Computed values

Crystal; Space group; Case; Theory; Remark; Result
the gas-phase dissociation GeMe(SiH3)⁺ → Ge(SiH3) + CH3⁺; -; -; ωB97M-V//ωB97X-D3(BJ); not checked against measurements; dissociation energy at 0 K 4.71 eV
3C-SiC; F-43m; Br on C's site; DFT (r2SCAN); -; "Bader charge of the Br atom (defect charge +3) -0.90 e; Bader charge of the Br atom (defect charge +2) -0.86 e; Bader charge of the Br atom (defect charge +1) -0.84 e"
unsupported 5-cation-layer (001) slab cleaved from ferroelectric o-Hf₀.₅Zr₀.₅O₂ (Pca21); -; alternately stacked Hf and Zr planes, polar direction parallel to c, bare faces designated by the polarization of the bulk-truncated slab; one-shot HSE06 on r2SCAN+rVV10 orbitals and geometries; "not checked against measurements; the film left that phase as it relaxed, and what it became depends on the search"; "excess energy per surface area (mean of both faces, relative to the crystal) 1.430 J/m²; energy relative to the bulk monoclinic (P21/c) phase 538.9 meV per cation"
reaction Ru(C6H6)(chd)(g) + 2 H2(g) → Ru(s) + C6H6(g) + 3 C2H4(g); -; chd: 1,3-cyclohexadiene; RPBE//rev-vdW-DF2; this method missed its lab check, putting depositions too far uphill; "electronic reaction energy -1.06 eV; reaction free energy with each gas at 1 bar (200 °C) -2.06 eV; reaction free energy with each gas at 1 bar (300 °C) -2.31 eV; reaction free energy with each gas at 1 bar (400 °C) -2.55 eV"
pseudomorphic Fe on Mo(100); -; -; r2SCAN+rVV10; -; biaxial misfit strain (positive if stretched) (against its own bcc (100)) 10.1 %
reaction AlH(acac)* → Al(acac)* + H* on Al/Ir-terminated IrAl(110); -; acac: acetylacetonate; rev-vdW-DF2; -; "Al-H distance in the transition state (breaking bond) 3.02 Å; magnitude of the transition state's imaginary frequency (rigid slab) 288 cm-1; net Bader charge on the adsorbate in the transition state 1.11 e; zero-point correction to the forward barrier -0.08 eV"
clean AlN(10-10); -; reaction In (adatom) + Al (top layer) → In (top layer) + Al (adatom) (an adatom's exchange into the top layer), 1.23 nm² cell; HSE06-D3(BJ)//r2SCAN+rVV10; not checked against measurements; "activation barrier 3.02 eV; reverse barrier 0.73 eV"
β-Ga₂O₃:Sn (C2/m) with [Sn] = 1.6×10²¹ cm⁻³ (4.17% of the Ga sites); -; periodic neutral impurity centers of C1h symmetry, 6 O in the first coordination shell, pristine r2SCAN lattice vectors, non-SOC calculation; LAK on r2SCAN geometries; the same calculation in HSE06 missed its lab check; "optical effective mass of the electrons 0.485 m_e; unscreened plasma energy 2.12 eV"
Ca-doped monoclinic ZrO₂ (P21/c) with Ca on 6.25% of cation sites and charge-compensating vacancies on 3.12% of O sites; -; on a (001) polar-phase template at -2% epitaxial strain, in its own energetically favored orientation, one Zr₃₀Ca₂O₆₂ quasirandom configuration; r2SCAN+rVV10; the monoclinic phase is strongly distorted; "volume per cation site 34.39 Å³; mean in-plane stress (positive if tensile) -9.1 GPa"
Si(001)-2×1 surface with a single subsurface Ge atom beneath the reactive site, otherwise clean; -; "reaction SiH2* → SiH* + H* (decomposition of an adsorbed fragment; the group's H moves to a surface Si atom that is two bonds from its site) bridging the two atoms of one dimer (Si and Si), 2.36 nm² simulation cell"; r2SCAN+rVV10; the path was followed in a higher electronic state; length of the new H-Si bond in the product 1.49 Å
aqueous half-reaction [Fe(C2H7NO)(H2O)5]³⁺ + e⁻ ⇌ [Fe(C2H7NO)(H2O)4]²⁺ + H2O; -; ligand, in any protonation state: ethanolamine; PBE0-D3(BJ)/SMD//B3LYP-D4 with 12 explicit outer waters; the method's mean absolute error on like measurements is 0.19 V; standard reduction potential vs SHE 0.94 V
wurtzite AlN with 16.7% Gd on the cation sublattice; -; film orientation (0001), +1% biaxial strain, Al₄₀Gd₈N₄₈ simulation cell, one quasi-random structure; r2SCAN+rVV10; -; "mean Born effective charge of Al (perpendicular to c) 2.60 e; mean Born effective charge of Al (along c) 2.72 e; mean Born effective charge of Gd (perpendicular to c) 3.19 e; mean Born effective charge of Gd (along c) 3.45 e; mean Born effective charge of N (perpendicular to c) -2.70 e; mean Born effective charge of N (along c) -2.84 e"
α-cristobalite SiO2(101) with 4.9 single silanols per nm²; -; "surface O atom (bonded to H and Si, and to Hf of the adsorbate; level with the adsorbate-free surface's top heavy atom) beside the adsorbed product of the step Hf-O-H* + InMe3 → Hf-O-InMe2* + CH4 (earlier: HfCl4 binds at O-H and loses Cl as HCl, then H2O replaces the grafted group's Cl with OH, releasing HCl (three times)), coverage 0.61 per nm²"; r2SCAN on r2SCAN+rVV10 geometries; the product may have lower forms; "Bader charge of O (ground state) -1.47 e; Bader charge of O (with the core hole, counting its charge) -0.90 e"
the gas-phase ion-pair formation e⁻ + B(SiH3)2 → B(SiH3)⁺ + SiH3⁻ + e⁻; -; -; ωB97M-V//ωB97X-D3(BJ); not checked against measurements; thermochemical threshold energy at 0 K 10.08 eV
a-InGaZnO₄ model prepared by cooling at 270 K/ps; -; "Zn atom (bonded to 4 O; 3.92 Å from the defect) at an O vacancy (charge +2; the missing O was bonded to 2 Ga and 1 Zn; nearest metals Ga at 2.1 Å, Ga at 2.7 Å, Zn at 2.7 Å, Ga at 3.4 Å and Zn at 3.9 Å)"; LAK on r2SCAN geometries; "such values missed their lab check; a learned potential made the glass"; quadrupole coupling C_Q of ⁶⁷Zn -26.6 MHz
the gas-phase dissociation TeOBr → TeBr + O; -; -; B2GP-PLYP-D3(BJ)//ωB97X-D3(BJ); not checked against measurements; bond dissociation energy at 0 K 3.47 eV